{"compound": "orthorhombic Mg2ScPd", "space_group": "Cmcm", "system": "Ca_Mg defect, 1 in 12", "method": "TM", "N(E) within ~0.4 eV of E_F [states/eV per atom]": 0.671}
{"compound": "MnAl5", "space_group": "P21/m", "system": "neutral Al interstitial, 36-atom cell", "method": "r²SCAN", "N(E) within ~0.4 eV of E_F [states/eV per atom]": 0.424}
{"compound": "Hf6PtSn", "space_group": "Pm-3", "method": "HSE06", "N(E) within ~0.4 eV of E_F [states/eV per atom]": 0.649}
{"compound": "Pt9Zn2In", "space_group": "P4/mmm", "system": "neutral Pt vacancy (site 2 of 4), 24-atom cell", "method": "optPBE-vdW", "N(E) within ~0.4 eV of E_F [states/eV per atom]": 0.762}